r2SCANh run on LiCrTe2 [P-3m1] finished: r2SCANh band gap = 0.92 eV, difference between the direct and fundamental band gaps (r2SCANh) = 0.38 eV
r2SCANh run on AgCrGeS4 [C2/m] finished: r2SCANh band gap = 2.26 eV, difference between the direct and fundamental band gaps (r2SCANh) = 0.00 eV
r2SCANh run on Li4FeSb2 [Pma2] finished: r2SCANh band gap = 1.12 eV, difference between the direct and fundamental band gaps (r2SCANh) = 0.05 eV
r2SCANh run on sodium chromium telluride NaCrTe2 [#164] finished: r2SCANh band gap = 0.94 eV, difference between the direct and fundamental band gaps (r2SCANh) = 0.68 eV